r2SCAN+DMFT at 600 K with U = 4 eV and a fixed double counting, paramagnetic run on Y2RuGe2 [C2/m], u: 4.0, double counting: fixed, bands: r2scan, kelvin: 600 finished: paramagnet's gap by DMFT = 0.0 eV, mass enhancement by DMFT = 1.04, electronic heat capacity coefficient γ by DMFT, per formula unit = 7.3 mJ/(mol K²), paramagnet's largest lasting local moment along one axis by DMFT = 0.07 μB, largest instantaneous local moment along one axis by DMFT = 1.476 μB
PBEsol+DMFT at 600 K with a fixed double counting, paramagnetic run on ScCoAl [Amm2] finished: paramagnet's gap by DMFT = 0.0 eV, mass enhancement by DMFT = 1.42, electronic heat capacity coefficient γ by DMFT, per formula unit = 11.6 mJ/(mol K²), largest instantaneous local moment along one axis by DMFT = 1.52 μB, paramagnet's largest lasting local moment along one axis by DMFT = 0.50 μB
PBEsol+DMFT at 600 K with a fixed double counting, paramagnetic run on Mn2Ge [P63/mmc] finished: paramagnet's gap by DMFT = 0.0 eV, largest instantaneous local moment along one axis by DMFT = 3.60 μB, paramagnet's largest lasting local moment along one axis by DMFT = 3.42 μB
r2SCAN+DMFT at 600 K with a fixed double counting, paramagnetic run on Mn3NiP2 [Pmc21] finished: paramagnet's gap by DMFT = 0.0 eV, largest instantaneous local moment along one axis by DMFT = 3.29 μB, lasting local moment by DMFT = 3.01 μB
PBEsol+DMFT at 600 K with a fixed double counting, paramagnetic run on Mn2Co3Al [P-3m1], double counting: fixed, bands: pbesol, kelvin: 600 finished: paramagnet's gap by DMFT = 0.0 eV, lasting local moment by DMFT = 3.24 μB, largest instantaneous local moment along one axis by DMFT = 3.46 μB
r2SCAN+DMFT at 600 K with a fixed double counting, paramagnetic run on Mn5ZnGa4 [P4/mmm] finished: paramagnet's gap by DMFT = 0.0 eV, largest instantaneous local moment along one axis by DMFT = 3.24 μB, paramagnet's largest lasting local moment along one axis by DMFT = 2.96 μB
PBEsol+DMFT at 600 K with a fixed double counting, paramagnetic run on In2CrS4 [Imma] finished: paramagnet's gap by DMFT = 0.0 eV, largest instantaneous local moment along one axis by DMFT = 4.01 μB, paramagnet's largest lasting local moment along one axis by DMFT = 3.90 μB
PBEsol+DMFT at 600 K, paramagnetic run on CuNi3O6 [P-1], double counting: following, bands: pbesol, kelvin: 600 finished: paramagnet's gap by DMFT = 0.0 eV, paramagnet's largest lasting local moment along one axis by DMFT = 0.97 μB, largest instantaneous local moment along one axis by DMFT = 1.40 μB
PBEsol+DMFT at 600 K, paramagnetic run on La3FeInS7 [P63], double counting: following, kelvin: 600 finished: paramagnet's gap by DMFT = 1.3 eV, paramagnet's largest lasting local moment along one axis by DMFT = 3.80 μB, largest instantaneous local moment along one axis by DMFT = 3.80 μB
r2SCAN+DMFT at 600 K with a fixed double counting, paramagnetic run on Ti4MoC5 [R-3m] finished: paramagnet's gap by DMFT = 0.0 eV, mass enhancement by DMFT = 1.07, electronic heat capacity coefficient γ by DMFT, per formula unit = 4.8 mJ/(mol K²), largest instantaneous local moment along one axis by DMFT = 1.71 μB, paramagnet's largest lasting local moment along one axis by DMFT = 0.02 μB
r2SCAN+DMFT at 600 K with J = 0.91 eV and a fixed double counting, paramagnetic run on ZrMn6Ge6 [P6/mmm], j: 0.91, double counting: fixed, bands: r2scan, kelvin: 600 finished: paramagnet's gap by DMFT = 0.0 eV, paramagnet's largest lasting local moment along one axis by DMFT = 2.17 μB, largest instantaneous local moment along one axis by DMFT = 2.80 μB
PBEsol+DMFT at 600 K with a fixed double counting, paramagnetic run on LiCa6Ni2 [Immm] finished: paramagnet's gap by DMFT = 0.0 eV, mass enhancement by DMFT = 1.06, electronic heat capacity coefficient γ by DMFT, per formula unit = 15.9 mJ/(mol K²), largest instantaneous local moment along one axis by DMFT = 0.86 μB, paramagnet's largest lasting local moment along one axis by DMFT = 0.06 μB
r2SCAN+DMFT at 600 K with a fixed double counting, paramagnetic run on MoSi2-type Ti2Pd [I4/mmm] finished: paramagnet's gap by DMFT = 0.0 eV, mass enhancement by DMFT = 1.10, electronic heat capacity coefficient γ by DMFT, per formula unit = 4.6 mJ/(mol K²), largest instantaneous local moment along one axis by DMFT = 1.63 μB, paramagnet's largest lasting local moment along one axis by DMFT = 0.10 μB
r2SCAN+DMFT at 600 K with a fixed double counting, paramagnetic run on α-titanium aluminum carbide 312 finished: paramagnet's gap by DMFT = 0.0 eV, mass enhancement by DMFT = 1.10, largest instantaneous local moment along one axis by DMFT = 1.52 μB, paramagnet's largest lasting local moment along one axis by DMFT = 0.00 μB [measured: band gap = 0 eV (MAX phase, a metal, no gap)]
PBEsol+DMFT at 600 K with a fixed double counting, paramagnetic run on Pd3Si [Pm-3m] finished: paramagnet's gap by DMFT = 0.0 eV, mass enhancement by DMFT = 1.06, electronic heat capacity coefficient γ by DMFT, per formula unit = 1.5 mJ/(mol K²), largest instantaneous local moment along one axis by DMFT = 0.72 μB, paramagnet's largest lasting local moment along one axis by DMFT = 0.02 μB
r2SCAN+DMFT at 600 K with a fixed double counting, paramagnetic run on TiCrAs [P-62m] finished: paramagnet's gap by DMFT = 0.0 eV, lasting local moment by DMFT = 1.08 μB
r2SCAN+DMFT at 600 K with a fixed double counting, paramagnetic run on Fe6CoGe [R-3m] finished: paramagnet's gap by DMFT = 0.0 eV, largest instantaneous local moment along one axis by DMFT = 2.51 μB, paramagnet's largest lasting local moment along one axis by DMFT = 2.14 μB
PBEsol+DMFT at 600 K with a fixed double counting, paramagnetic run on FeAl12 [Im-3] finished: paramagnet's gap by DMFT = 0.0 eV, mass enhancement by DMFT = 1.11, electronic heat capacity coefficient γ by DMFT, per formula unit = 11.2 mJ/(mol K²), largest instantaneous local moment along one axis by DMFT = 1.75 μB, paramagnet's largest lasting local moment along one axis by DMFT = 0.18 μB
PBEsol+DMFT at 600 K with a fixed double counting, paramagnetic run on Co5SiB2 [I4/mcm] finished: paramagnet's gap by DMFT = 0.0 eV, mass enhancement by DMFT = 1.59, electronic heat capacity coefficient γ by DMFT, per formula unit = 39.5 mJ/(mol K²), largest instantaneous local moment along one axis by DMFT = 1.46 μB, paramagnet's largest lasting local moment along one axis by DMFT = 0.39 μB
r2SCAN+DMFT at 600 K with a fixed double counting, paramagnetic run on TiVGaN [P63mc], double counting: fixed, bands: r2scan, kelvin: 600 finished: paramagnet's gap by DMFT = 0.0 eV, mass enhancement by DMFT = 1.31, electronic heat capacity coefficient γ by DMFT, per formula unit = 6.7 mJ/(mol K²), paramagnet's largest lasting local moment along one axis by DMFT = 0.30 μB, largest instantaneous local moment along one axis by DMFT = 1.84 μB
r2SCAN+DMFT at 600 K with a fixed double counting, paramagnetic run on Zr6Co7Al16 [Fm-3m] finished: paramagnet's gap by DMFT = 0.0 eV, mass enhancement by DMFT = 1.16, largest instantaneous local moment along one axis by DMFT = 1.35 μB, paramagnet's largest lasting local moment along one axis by DMFT = 0.21 μB
r2SCAN+DMFT at 600 K with a fixed double counting, paramagnetic run on TiS (titanium monosulfide) [P-6m2] finished: paramagnet's gap by DMFT = 0.0 eV, mass enhancement by DMFT = 1.19, instantaneous local moment by DMFT = 1.563 μB, lasting local moment by DMFT = 0.05 μB
PBEsol+DMFT at 600 K with a fixed double counting, paramagnetic run on ZrMnFe [Amm2] finished: paramagnet's gap by DMFT = 0.0 eV, mass enhancement by DMFT = 2.65, electronic heat capacity coefficient γ by DMFT, per formula unit = 43.4 mJ/(mol K²), largest instantaneous local moment along one axis by DMFT = 2.72 μB, paramagnet's largest lasting local moment along one axis by DMFT = 1.93 μB
r2SCAN+DMFT at 600 K with a fixed double counting, paramagnetic run on NbVB3 [Cmcm] finished: paramagnet's gap by DMFT = 0.0 eV, mass enhancement by DMFT = 1.15, electronic heat capacity coefficient γ by DMFT, per formula unit = 4.7 mJ/(mol K²), largest instantaneous local moment along one axis by DMFT = 1.76 μB, paramagnet's largest lasting local moment along one axis by DMFT = 0.09 μB
PBEsol+DMFT at 600 K with a fixed double counting, paramagnetic run on LiLaNi [Cmcm] finished: paramagnet's gap by DMFT = 0.0 eV, mass enhancement by DMFT = 1.09, electronic heat capacity coefficient γ by DMFT, per formula unit = 6.6 mJ/(mol K²), largest instantaneous local moment along one axis by DMFT = 1.01 μB, paramagnet's largest lasting local moment along one axis by DMFT = 0.05 μB
r2SCAN+DMFT at 600 K with a fixed double counting, paramagnetic run on Mn7GaN2 [P4/mmm] finished: paramagnet's gap by DMFT = 0.0 eV, largest instantaneous local moment along one axis by DMFT = 3.94 μB, paramagnet's largest lasting local moment along one axis by DMFT = 3.82 μB
PBEsol+DMFT at 600 K with a fixed double counting, paramagnetic run on Mo2FeB2 (molybdenum iron boride) [P4/mbm] finished: paramagnet's gap by DMFT = 0.0 eV, largest instantaneous local moment along one axis by DMFT = 2.22 μB, paramagnet's largest lasting local moment along one axis by DMFT = 1.64 μB
r2SCAN+DMFT at 600 K with a fixed double counting, paramagnetic run on Sr2Ru3O8 [C2/m], double counting: fixed, bands: r2scan, kelvin: 600 finished: paramagnet's gap by DMFT = 0.0 eV, paramagnet's largest lasting local moment along one axis by DMFT = 1.13 μB, largest instantaneous local moment along one axis by DMFT = 1.78 μB
PBEsol+DMFT at 600 K with a fixed double counting, paramagnetic run on Ti3CS [Cmcm] finished: paramagnet's gap by DMFT = 0.0 eV, mass enhancement by DMFT = 1.16, electronic heat capacity coefficient γ by DMFT, per formula unit = 6.5 mJ/(mol K²), largest instantaneous local moment along one axis by DMFT = 1.61 μB, paramagnet's largest lasting local moment along one axis by DMFT = 0.09 μB
PBEsol+DMFT at 600 K with a fixed double counting, paramagnetic run on Nb3Mn3C [I41md] finished: paramagnet's gap by DMFT = 0.0 eV, instantaneous local moment by DMFT = 2.839 μB, lasting local moment by DMFT = 2.10 μB
r2SCAN+DMFT at 600 K with a fixed double counting, paramagnetic run on L10 manganese aluminum finished: paramagnet's gap by DMFT = 0.0 eV, largest instantaneous local moment along one axis by DMFT = 2.82 μB, paramagnet's largest lasting local moment along one axis by DMFT = 2.35 μB
r2SCAN+DMFT at 600 K with a fixed double counting, paramagnetic run on Hf2NbAl [Fm-3m], double counting: fixed, bands: r2scan, kelvin: 600 finished: paramagnet's gap by DMFT = 0.0 eV, mass enhancement by DMFT = 1.06, electronic heat capacity coefficient γ by DMFT, per formula unit = 8.0 mJ/(mol K²), paramagnet's largest lasting local moment along one axis by DMFT = 0.18 μB, largest instantaneous local moment along one axis by DMFT = 1.65 μB